r²SCAN gives neutral interstitial cadmium in MgCd2SeTe2 (space group C2, no. 5) (pure-element reservoirs, 24-atom supercell) (remark: doubtful) a formation energy of 1.80 eV.
SevenNet-0 (machine-learned potential) predicts that neutral antisite germanium on the bismuth sublattice in La6GeBi2Te3 (space group C2/m, no. 12) (pure-element reservoirs, 36-atom supercell) has a formation energy of 0.12 eV.
r²SCAN gives a neutral silver vacancy in Ba4PtAg2 (space group P-1, no. 2) (pure-element reservoirs, 35-atom supercell) a formation energy of 0.58 eV.
r2SCAN+D3(BJ) gives a neutral francium vacancy (6-fold site) in Fr4ZnP2 (space group R-3m, no. 166) (pure-element reservoirs, 28-atom supercell) (remark: doubtful: it includes the strain energy of another functional's geometry) a formation energy of 1.72 eV.
r²SCAN predicts that a neutral platinum vacancy (next to 2 Si) in Y2Pt5Si2 (space group P4/mmm, no. 123) (pure-element reservoirs, 36-atom supercell) has a formation energy of 1.79 eV.
HSE06+D3(BJ) gives neutral oxygen in an interstitial position in Ga2AlTe3 (space group C2/m, no. 12) (pure-element reservoirs, 36-atom supercell) (remark: doubtful: it includes the strain energy of another functional's geometry) a formation energy of -3.45 eV.
r²SCAN gives a neutral Cr vacancy in MgFeCr3AlO8 (space group R3m) (28-atom cell, from the pure elements) (remark: not the ground state; doubtful: the run may have ended in a false, metastable or unconverged electronic or spin state) a formation energy of 4.34 eV.
r²SCAN gives neutral hydrogen in an interstitial position in In4NAs2Sb (space group R3m, no. 160) (pure-element reservoirs, 32-atom supercell) a formation energy of -1.52 eV.
GGA-PBEsol gives neutral antisite nitrogen on the carbon sublattice in Ta3Nb2CN4 (space group P3m1, no. 156) (pure-element reservoirs, 40-atom supercell) a formation energy of -2.20 eV.
GGA-PBEsol predicts that a neutral Si interstitial in Ge2Si5C5 (space group P3m1) (48-atom cell, from the pure elements) (remark: doubtful) has a formation energy of 1.14 eV.
HSE gives a neutral C interstitial in KBC4N4 (space group I41/a) (40-atom cell, from the pure elements) (remark: doubtful: it includes the strain energy of another functional's geometry) a formation energy of 2.64 eV.
r²SCAN predicts that a neutral oxygen vacancy in SrMnTeO6 (space group P312, no. 149) (pure-element reservoirs, 27-atom supercell) has a formation energy of 3.29 eV.
r²SCAN gives a neutral indium vacancy in Pd2ZnIn (space group P4/mmm, no. 123) (pure-element reservoirs, 32-atom supercell) a formation energy of 1.13 eV.
GGA-PBEsol predicts that a neutral oxygen vacancy in RbLaMo2O8 (space group P4/nnc, no. 126) (pure-element reservoirs, 24-atom supercell) has a formation energy of 5.14 eV.
HSE predicts that a neutral sodium vacancy in CsNa2H2F (space group Immm, no. 71) (pure-element reservoirs, 30-atom supercell) (remark: doubtful: it includes the strain energy of another functional's geometry) has a formation energy of 3.32 eV.
r²SCAN gives a neutral antimony vacancy in a sheet of GaAl3N3Sb (pure-element reservoirs, 32-atom supercell) a formation energy of 0.06 eV.
BLYP gives neutral interstitial silver in Mg3Y3AuAgCu (space group P3, no. 143) (pure-element reservoirs, 27-atom supercell) (remark: doubtful: it includes the strain energy of another functional's geometry) a formation energy of 1.60 eV.
MACE-MPA-0 (machine-learned potential) predicts that a neutral hydrogen vacancy in KPO2H2 (space group C2/c, no. 15) (pure-element reservoirs, 24-atom supercell) (remark: doubtful: it relaxed to a cell whose proportions differ from the given one's by over 8%) has a formation energy of 1.25 eV.
HSE gives a neutral germanium vacancy in MgRh4Zn2Ge (space group P4/mmm, no. 123) (pure-element reservoirs, 32-atom supercell) (remark: doubtful: it includes the strain energy of another functional's geometry) a formation energy of 4.65 eV.
SOGGA11 gives neutral lithium in an interstitial position in SnSi2N4 (space group Cc, no. 9) (pure-element reservoirs, 28-atom supercell) a formation energy of 0.68 eV.
GGA-PBEsol gives a neutral scandium vacancy (next to 2 Sc, 4 Si and 8 Zn) in Sc2Zn3Si (space group Fmmm, no. 69) (pure-element reservoirs, 36-atom supercell) a formation energy of 2.76 eV.
GGA-PBEsol gives a neutral Mg-on-In antisite (site 1 of 2) in Mg3In2SnO8 (space group Cm) (28-atom cell, from the pure elements) a formation energy of 0.04 eV.
r2SCAN+rVV10 gives neutral lithium in an interstitial position in vanadium(III) oxyfluoride (VOF) (space group P41212, no. 92) (pure-element reservoirs, 24-atom supercell) (remark: doubtful: it includes the strain energy of another functional's geometry) a formation energy of -0.90 eV.
HSE predicts that neutral antisite zirconium on the hafnium sublattice in HZO (HfZrO4) (space group I41md, no. 109) (pure-element reservoirs, 24-atom supercell) (remark: doubtful) has a formation energy of 0.06 eV.